{"compound": "2×1-reconstructed Si(100) slab with both atoms of every dimer singly H-terminated", "system": "C atom (in C7H9Mn; bonded to H, 2 C and Mn; one of 4 alike) of the adsorbed product of the step Si-H* + Mn(EtCp)2 → Si-Mn(EtCp)* + EtCpH, θ = 0.85 nm⁻²", "method": "PBEsol ΔSCF on r²SCAN+rVV10 geometries", "remark": "not checked against measurements; the free molecule's spin state is unsure; the product may have lower forms", "C 1s CLS relative to C coordinated to 4 H in an isolated CH4 molecule [eV]": -1.33}
{"compound": "Ge(100)-(2×1), with one OH and one H on each dimer, and every OH on the same side of the row", "system": "C atom (in C5H5Mg; bonded to H, 2 C and Mg; one of 5 alike) of the adsorbed product of the step O-H* + MgCp2 → O-Mg(C5H5)* + CpH, coverage 0.78 per nm²", "method": "r²SCAN ΔSCF on r²SCAN+rVV10 geometries", "remark": "not checked against measurements; the product may have lower forms", "carbon 1s core-electron binding energy shift (ΔCEBE) relative to the C site bonded to H, 2 C and Mg in a free magnesocene molecule [eV]": -1.36, "ΔEi of the C 1s level w.r.t. C bonded to H, 2 C and Mg in gaseous MgCp2 [eV]": -0.16, "final-state relaxation contribution to the C 1s core-level binding-energy shift vs. gaseous MgCp2 (C bonded to H, 2 C and Mg) [eV]": -1.20}
{"compound": "α-cristobalite SiO2 (101) with silanol number αOH = 4.9 nm⁻² (single silanols)", "system": "C atom (in a molecule with no bond to the surface; bonded to H, 2 C and Hf; one of 8 alike) of intact adsorbed Hf(MeCp)2Me(OMe), θ = 0.61 nm⁻²", "method": "r²SCAN ΔSCF on r²SCAN+rVV10 geometries", "remark": "not checked against measurements", "core-level C 1s binding-energy shift (relative to C bonded to H, 2 C and Hf in gaseous Hf(MeCp)2Me(OMe), a mean over 8 such atoms) [eV]": 0.18, "initial-state part of the C 1s shift (relative to C bonded to H, 2 C and Hf in gaseous Hf(MeCp)2Me(OMe), a mean over 8 such atoms) [eV]": 0.66, "final-state (screening) part of the C 1s shift (relative to C bonded to H, 2 C and Hf in gaseous Hf(MeCp)2Me(OMe), a mean over 8 such atoms) [eV]": -0.48}
{"compound": "fluorinated (001)-oriented m-HfO2 slab with 7.6 bridge-bonded F atoms per nm²", "system": "C atom (bonded to H, 2 C and Ru, and to Hf of the surface) of intact adsorbed Ru(EtCp)2, θ = 0.95 nm⁻²", "method": "PBEsol ΔSCF on r²SCAN+rVV10 geometries", "remark": "not checked against measurements; one of several forms of this termination; the surface is metastable, as it has a lower form", "core-level C 1s binding-energy shift (relative to C bonded to H, 2 C and Ru in gaseous Ru(EtCp)2, 1.43, 1.43 and 2.18 Å from its heavy neighbours) [eV]": -0.16}
{"compound": "β-Si3N4(0001) with 6.0 NH2 and 6.0 NH per nm²", "system": "C atom (in C6H18N3Zr; bonded to 3 H and N; one of 2 alike) of the adsorbed product of the step N-Zr(NEtMe)3* + NH3 → N-Zr(NH2)(NEtMe)2* + HNEtMe (earlier: Zr(NEtMe)4 binds at N-H and loses NEtMe as HNEtMe), coverage 0.67 per nm²", "method": "HSE06 ΔSCF on r²SCAN+rVV10 geometries", "remark": "not checked against measurements; the product may have lower forms", "C 1s core-level binding-energy shift relative to C bonded to 3 H and N in gaseous Zr(NEtMe)4, averaged over 4 such atoms [eV]": -1.58}
{"compound": "monoclinic ZrO2(-111) hydroxylated to 4.5 bridged OH groups/nm²", "system": "C atom (bonded to 2 H, C and I) of intact adsorbed EtI, θ = 0.75 nm⁻²", "method": "r²SCAN ΔSCF on r²SCAN+rVV10 geometries", "remark": "not checked against measurements", "core-level C 1s binding-energy shift (relative to C bonded to 2 H, C and I in gaseous EtI) [eV]": -0.96, "initial-state part of the C 1s shift (relative to C bonded to 2 H, C and I in gaseous EtI) [eV]": 0.34, "final-state (screening) part of the C 1s shift (relative to C bonded to 2 H, C and I in gaseous EtI) [eV]": -1.30}
{"compound": "bare Pd(111)", "system": "C atom (bonded to O and 2 C, and to Pd of the surface; C-O 1.32 Å, C-C 1.46 to 1.51 Å, C-surface Pd 2.19 Å) of intact adsorbed acetylacetone (enol), coverage 0.95 per nm²", "method": "PBEsol ΔSCF on r²SCAN+rVV10 geometries", "remark": "not checked against measurements", "core-level C 1s binding-energy shift (relative to C bonded to O and 2 C in gaseous Hacac, 1.25, 1.43 and 1.50 Å from its heavy neighbours, after adding the adsorbate-free surface's work function) [eV]": -1.85}
{"compound": "adsorbate-free Ru (0001) facet", "system": "C atom (in C2H6N; bonded to 3 H and N; C-N 1.45 Å) of the adsorbed product of the step Ta(NMe2)5 → Ta(NMe2)4* + NMe2*, θ = 0.99 nm⁻²", "method": "r²SCAN ΔSCF on r²SCAN+rVV10 geometries", "remark": "not checked against measurements; the product may have lower forms", "C 1s BE shift (adsorbate-free surface WF added, ref. C bonded to 3 H and N in PDMAT gas) [eV]": 0.12}
{"compound": "nitrided SiO2 on the polar faces of 4H-SiC", "system": "C atom (bonded to 4 Si at 1.81 to 1.90 Å; 2.6 Å from the defect's centre; 4.0 Å into the 4H-SiC from the interface at the Si face (0001) of 4H-SiC) at interstitial H (charge +1; 2.0 Å into the 4H-SiC from the interface at the Si face (0001) of 4H-SiC) in a stack", "method": "r²SCAN ΔSCF on HSE06 geometries", "remark": "atoms' shifts narrowly missed their lab check; one small model of the interface", "ΔBE (C 1s, same atom, with defect minus without) [eV]": 0.70}
{"compound": "4H-SiC", "system": "Be replacing Si, 4H polytype, charge -2, on the Si site with 4 C at 1.89 to 1.90 Å, atom: C with 3 Si at 1.83 to 1.84 Å and 1 Be at 1.90 Å, 1.9 Å from the defect", "method": "PBEsol ΔSCF on r²SCAN geometries", "remark": "such values missed their lab check", "C 1s BE shift referenced to the same crystallographic site in the pristine host [eV]": -1.66, "ΔEB(C 1s) relative to the perfect-crystal C site average [eV]": -1.64}
{"compound": "bare rutile TiO2(110)", "system": "C atom (in C2H5; bonded to 2 H and C, and to Ti of the surface) of the adsorbed product of the step ZnEt2 → ZnEt* + Et*, coverage 0.87 per nm²", "method": "r²SCAN ΔSCF on r²SCAN+rVV10 geometries", "remark": "not checked against measurements; the product may have lower forms", "ΔBE(C 1s) relative to the C bonded to 3 H and C in gaseous diethylzinc [eV]": -1.66, "initial-state part of the C 1s shift (relative to C bonded to 3 H and C in gaseous ZnEt2) [eV]": 0.71, "core-hole screening (final-state) term of the C 1s binding energy shift w.r.t. C with 3 H and one C neighbors in gas-phase DEZ [eV]": -2.37}
{"compound": "adsorbate-free W (110) facet", "system": "C atom (bonded to 2 F and C, and to W of the surface; one of 2 alike) of intact adsorbed hexafluorobutadiene, θ = 0.88 nm⁻²", "method": "RPBE ΔSCF on r²SCAN+rVV10 geometries", "remark": "not checked against measurements; at best metastable, as a reacted form is lower", "vacuum-referenced C 1s binding-energy shift (work function of the adsorbate-free surface added) vs. gas-phase C4F6 (C bonded to 2 F and C) [eV]": -3.70}
{"compound": "clean AlN(10-10)", "system": "C atom (bonded to H and 2 C; C-C 1.39 to 1.41 Å; one of 2 alike) of adsorbed HfCp(NMe2)3 (with a ligand detached from its metal), θ = 0.59 nm⁻²", "method": "HSE06 ΔSCF on r²SCAN+rVV10 geometries", "remark": "not checked against measurements; partly dissociated, with a bond stretched by over 18%; at best metastable, as a reacted form is lower", "C 1s CLS (zero at C attached to H, 2 C and Hf in gas-phase Hf(C5H5)(NMe2)3) [eV]": -0.62}
{"compound": "adsorbate-free Cu (111) facet", "system": "C atom (bonded to 2 H, N and C) of intact adsorbed (3-aminopropyl)triethoxysilane, θ = 0.67 nm⁻²", "method": "r²SCAN ΔSCF on r²SCAN+rVV10 geometries", "remark": "not checked against measurements", "core-level C 1s binding-energy shift (relative to C bonded to 2 H, N and C in gaseous APTES, after adding the adsorbate-free surface's work function) [eV]": -0.26, "initial-state part of the C 1s shift (relative to C bonded to 2 H, N and C in gaseous APTES, after adding the adsorbate-free surface's work function) [eV]": 1.79, "final-state (screening) part of the C 1s shift (relative to C bonded to 2 H, N and C in gaseous APTES, after adding the adsorbate-free surface's work function) [eV]": -2.05}
{"compound": "uncovered (111) face of In2O3 in its bixbyite form", "system": "C atom (in C5H7O2; bonded to 3 H and C; one of 2 alike) of reacted acetylacetone (enol) (split into C5H7O2 (on In) and H (on O)), θ = 0.56 nm⁻²", "method": "HSE06 ΔSCF on r²SCAN+rVV10 geometries", "remark": "not checked against measurements; other products may be lower", "core-level C 1s binding-energy shift relative to C bonded to 3 H and C in gaseous Hacac, a mean over 2 such atoms [eV]": -0.77}
{"compound": "clean NiSi(010) (Pnma setting, b the shortest axis)", "system": "C atom (bonded to 2 H, N and C; one of 2 alike) of intact adsorbed SiH3(NEt2), θ = 0.89 nm⁻²", "method": "PBEsol ΔSCF on r²SCAN+rVV10 geometries", "remark": "not checked against measurements; the thin slab distorts; the surface is metastable, as it has a lower form", "core-level C 1s binding-energy shift (relative to C bonded to 2 H, N and C in gaseous SiH3(NEt2), after adding the adsorbate-free surface's work function) [eV]": -0.76}